DFT results

compound, symmetry, system, theory, remark, result
PdSO4, C2/c, -, DSH, -, calculated largest spacing between adjacent energy levels near the Fermi level 5.466 eV; calculated E_LUMO − E_HOMO 5.466 eV
rhombohedral LaAu4AgGa2, #166, -, HSE, -, calculated energy band gap 0.00 eV
trigonal Co2PtNiCu4, #156, -, GGA-PBEsol, -, transverse sound velocity vt of the polycrystalline aggregate 2.638 km/s; θD from the mean sound velocity 387.9 K
chalcopyrite CuGaSe2, -, "substitutional Cd on the Cu site (Cd_Cu), 1 of 10 replaced", r²SCAN, -, lattice parameter along the a axis 5.654 Å; c-axis lattice parameter 11.23 Å; mean dopant–neighbour distance over the 4 closest atoms 2.634 Å; ΔV/V (per-atom volumes) 2.868 %
hexagonal SnW2MoS8, #187, -, rVV10, -, mean density of states in a window of roughly ±0.4 eV centred on EF 0.089 states/eV per atom
hexagonal MnAl6Si2, #189, "(10-10)-oriented surface, 17.7 Å thick", HSE, -, calculated energy band gap 0.00 eV
orthorhombic SrSnS2, #31, "(100)-oriented surface, 8.3 Å thick", r²SCAN, -, EA 3.02 eV
monoclinic Cu2Ni3Sn2, #8, "(010)-oriented surface, 3.9 Å thick", DFT-LDA, -, vacuum work function 4.51 eV
cubic Sr2Ir, #225, "(110)-oriented surface, 10.1 Å thick", r2SCAN+D3(BJ)-ATM, -, mean density of states in a window of roughly ±0.2 eV centred on EF 0.946 states/eV per atom
Rb2AsH, Cmcm, -, r²SCAN, -, lattice parameter along the a axis 8.512 Å; b 7.988 Å; c-axis lattice parameter 8.509 Å
BaCd2, Imma, "La substituting for Ba, 1 in 8", vdW-DF3-opt1, -, mean density of states in a window of roughly ±0.4 eV centred on EF 0.817 states/eV per atom
monoclinic Ir5Al6, #12, "substitutional Zn on the Al site (Zn_Al) (12-fold site), 1 of 18 replaced", HSE, doubtful: it includes the strain energy of another functional's geometry, substitution energy 1.23 eV
hexagonal HCoOCl, #186, "(11-20)-oriented surface, 4.9 Å thick", SevenNet-0 (machine-learned potential), -, E_surf 0.28 J m-2
trigonal Nb3V2CN4, #156, "substitutional Ta on the Nb site (Ta_Nb) (site 1 of 3), 1 of 12 replaced", HSE, -, substitution energy -0.04 eV
RuNi2Cu2, R-3m, -, HSE, -, calculated energy band gap 0.00 eV
cubic ZnSe, -, "substitutional C on the Se site (C_Se), x_C = 6.25%", r²SCAN, -, lattice parameter along the a axis 5.596 Å; mean dopant–neighbour distance over the 4 closest atoms 1.993 Å; ΔV/V (per-atom volumes) -3.641 %
hexagonal AlB2, #191, "(10-11)-oriented surface, 14.2 Å thick", SCAN+rVV10, -, vacuum work function 4.39 eV
tetragonal Ca2RhIn8, #123, -, r²SCAN, -, lattice parameter along the a axis 4.657 Å; c-axis lattice parameter 12.21 Å
Y2Ni4CuAs3, P-4m2, "neutral Y interstitial, 30-atom cell", MS1, -, mean density of states in a window of roughly ±0.4 eV centred on EF 0.464 states/eV per atom
tetragonal RuCo2AlC, #123, -, GGA-PBEsol, -, formation energy -0.24 eV atom⁻¹
monoclinic Ag2Al2SSe3, #5, "(100)-oriented surface, 10.8 Å thick", r²SCAN, -, E_surf 0.77 J m-2
Y3Pt2Ni, -, "slab cut parallel to the (110) plane, roughly 12 Å in thickness, corresponding to a {110} face of the cubic parent", HSE, -, vacuum work function 3.20 eV
orthorhombic CrAl, #74, -, HSE, -, mean density of states in a window of roughly ±0.2 eV centred on EF 0.740 states/eV per atom; mean Fermi speed 3.119 10⁵ m/s
rhombohedral Sc2Se3, #166, "isolated sheet, 1 ML", HSE06+D3, -, cleavage energy Ecl 0.23 J m-2
GdOCl, P4/nmm, -, HSE, -, calculated energy band gap 5.99 eV
tetragonal BeCd4Se5, #82, -, N12-SX, -, calculated energy band gap 1.98 eV
monoclinic FePt3Ga, #15, "(010)-oriented surface, 14.5 Å thick", HSE, -, magnetic moment per atom 0.84 μB per atom
tetragonal PtNi5Al6, #123, "neutral vacancy on the Ni sublattice (V_Ni) (site 3 of 3), 48-atom supercell, elemental reference states", GGA-PBEsol, -, E_form 1.29 eV
tetragonal CrMnAl2, #99, "(110)-oriented surface, 8.2 Å thick", r2SCAN+rVV10, -, E_surf 2.23 J m-2
Y2Sb4O8BrCl, I4/mmm, -, HSE, -, electron band mass 0.27 mₑ
rhombohedral Ir3Cu2, #166, -, r²SCAN, -, formation energy 0.08 eV atom⁻¹
Rh2CuAl, Fm-3m, "(110) surface, 10.4 Å film", TASK, -, vacuum work function 4.52 eV